hybrid DFT (HSE06) predicts that a Na atom occupying an Al lattice site (Na_Al) in corundum (Al2O3) (ground-state configuration in each charge state) (remark: not checked against measurements) has a relaxation volume ΔV_rel of the -1 charge state, Fermi energy at the valence band edge of 9.5 Å^3 and an Ω_rel for q = -1 with EF at the conduction-band minimum of 1.3 Å^3.

DFT (r2SCAN) predicts that substitutional N (N_Ir) in the off-centre configuration in Ir (Fm-3m) has a defect relaxation volume (216-site supercell) of -0.4 Å^3, a nearest defect atom–Ir distance of 1.96 angstrom, a distance of the N defect atom from the centre of its site of 1.05 angstrom and a Q_Bader(N), defect atom of -0.76 e.

hybrid DFT (HSE06) predicts that B on Ga's site next to interstitial N in wurtzite GaN (P63mc) (in its lowest form at each charge) (remark: not checked against measurements) has a relaxation volume ΔV_rel of the +1 charge state, Fermi energy at the valence band edge of -0.2 Å^3, an Ω_rel for q = +1 with EF at the conduction-band minimum of 5.9 Å^3, a strain derivative of the defect formation energy, dE_f/dε, for biaxial tension in the (001) plane, q = +1, EF at the VBM of -84 meV/%, a strain derivative of the defect formation energy for uniaxial stress along [100] (tensile strain positive), charge state +1, EF at the VBM, minimum over defect orientations of -74 meV/% and a max ∂E_form/∂ε for [100] uniaxial stress, tension positive, maximum taken over orientations, charge state q = +1, εF = VBM of 62 meV/%.

DFT (r2SCAN) gives Ni on W's site in WSi2 (I4/mmm) a defect relaxation volume (225-site supercell) of -2.3 Å^3, a nearest defect atom–Si distance of 2.58 angstrom and a Q_Bader(Ni), defect atom of -0.11 e.

DFT (PBEsol) gives an Ir atom occupying a Ni lattice site (Ir_Ni) in fluorite-type NiSi2 (remark: not checked against measurements) a defect relaxation volume of 5.7 Å^3, a strain derivative of the formation energy under tensile biaxial strain in the (001) plane of -32 meV/% and a strain derivative of the defect formation energy under uniaxial tension along [100] of -9 meV/%.

hybrid DFT (HSE06) gives a H interstitial (H_i) in cubic BAs (ground-state configuration in each charge state) (remark: not checked against measurements) a relaxation volume ΔV_rel of the +1 charge state, Fermi energy at the valence band edge of 7.6 Å^3, an Ω_rel for q = +1 with EF at the conduction-band minimum of 6.5 Å^3, a (dE_f/dε_∥)_min over orientations, (001) biaxial strain, tension positive, q = +1, EF = E_VBM of -110 meV/%, a maximum dE_f/dε over defect orientations for biaxial tensile strain in the (001) plane, q = +1, EF at the VBM of -103 meV/%, a strain derivative of the defect formation energy for uniaxial stress along [110] (tensile strain positive), charge state +1, EF at the VBM, minimum over defect orientations of -82 meV/% and a max ∂E_form/∂ε for [110] uniaxial stress, tension positive, maximum taken over orientations, charge state q = +1, εF = VBM of -25 meV/%.

DFT (r2SCAN) gives interstitial H in TiSi2 (Cmcm) (another low site, H next to 2 Si and 2 Ti, 1.56 Å from the nearest ideal Si site) (remark: rough, from a coarse k-mesh) a defect relaxation volume of 3.1 Å^3.

DFT (r2SCAN) gives a S interstitial (S_i) in α-quartz SiO2 (P3_221) (at the lowest point of the migration energy curve) (remark: a rival form or path lies close; not checked against measurements) a relaxation volume ΔV_rel of the -2 charge state, Fermi energy at the valence band edge of 34.0 Å^3 and an Ω_rel for q = -2 with EF at the conduction-band minimum of 4.2 Å^3.

HSEsol predicts that a missing Mg atom (v_Mg) in rock-salt MgO (ground-state configuration in each charge state) (remark: not checked against measurements) has a relaxation volume ΔV_rel of the -1 charge state, Fermi energy at the valence band edge of 2.4 Å^3 and an Ω_rel for q = -1 with EF at the conduction-band minimum of -7.7 Å^3.

hybrid DFT (HSE06) predicts that a Co interstitial (Co_i) in Si-I (at the lowest point of the migration energy curve) (remark: the same calculation in r2SCAN missed its lab check) has a relaxation volume ΔV_rel of the +1 charge state, Fermi energy at the valence band edge of 4.5 Å^3 and an Ω_rel for q = +1 with EF at the conduction-band minimum of 1.6 Å^3.

hybrid DFT (HSE06) predicts that an Au interstitial (Au_i) in HfZrO4 (Pc) (chemically ordered alloy, most stable configuration on the diffusion path) (remark: depends on the cell's size; a rival form or path lies close; not checked against measurements) has a relaxation volume ΔV_rel of the +3 charge state, Fermi energy at the valence band edge of 25.6 Å^3 and an Ω_rel for q = +3 with EF at the conduction-band minimum of 30.8 Å^3.

DD-r²SCAN gives a Mn atom occupying a Hf lattice site (Mn_Hf) in hafnon (HfSiO4) (ground-state configuration in each charge state) (remark: not checked against measurements) a relaxation volume ΔV_rel of the -1 charge state, Fermi energy at the valence band edge of -3.7 Å^3 and an Ω_rel for q = -1 with EF at the conduction-band minimum of -7.6 Å^3.

DD-r²SCAN gives a vacancy of O next to interstitial H in bixbyite In2O3 (Ia-3) (in its lowest form at each charge) (remark: the pair may not be bound; not checked against measurements) a relaxation volume ΔV_rel of the +3 charge state, Fermi energy at the valence band edge of 8.8 Å^3, an Ω_rel for q = +3 with EF at the conduction-band minimum of 25.9 Å^3, a (dE_f/dε_∥)_min over orientations, (001) biaxial strain, tension positive, q = +3, EF = E_VBM of -112 meV/%, a maximum dE_f/dε over defect orientations for biaxial tensile strain in the (001) plane, q = +3, EF at the VBM of -80 meV/%, a strain derivative of the defect formation energy for uniaxial stress along [110] (tensile strain positive), charge state +3, EF at the VBM, minimum over defect orientations of -59 meV/% and a max ∂E_form/∂ε for [110] uniaxial stress, tension positive, maximum taken over orientations, charge state q = +3, εF = VBM of -15 meV/%.

DFT (r2SCAN) predicts that a Mg atom occupying a Ni lattice site (Mg_Ni) in NiAl (Pm-3m) has a defect relaxation volume (216-site supercell) of 9.4 Å^3, a nearest defect atom–Al distance of 2.61 angstrom and a Q_Bader(Mg), defect atom of 1.56 e.

hybrid DFT (HSE06) gives an indium–arsenic divacancy (v_In–v_As) in CuAu-I ordered InGaAs2 (P-4m2) (ordered alloy, lowest-energy configuration for each charge state) (remark: not checked against measurements) a defect relaxation volume for q = 0 of -5.8 Å^3, a dE_f/dε for biaxial strain in the (001) plane, tension positive, q = 0 of 39 meV/%, a minimum strain derivative of the defect formation energy over orientations, uniaxial tension along [100] of the tetragonal cell, charge state 0 of -19 meV/% and a maximum strain derivative of the defect formation energy over orientations, uniaxial tension along [100] of the tetragonal cell, charge state 0 of 58 meV/%.

hybrid DFT (HSE06) gives C on N's site in Si2N2O (Cmc21) (in its lowest form at each charge) (remark: not checked against measurements) a relaxation volume ΔV_rel of the -1 charge state, Fermi energy at the valence band edge of 7.1 Å^3, an Ω_rel for q = -1 with EF at the conduction-band minimum of -2.2 Å^3, a strain derivative of the defect formation energy, dE_f/dε, for biaxial tension in the (001) plane, q = -1, EF at the VBM of -92 meV/% and a slope of defect formation energy vs. tensile strain, uniaxial stress along [100], charge -1, Fermi level at the valence band edge of -33 meV/%.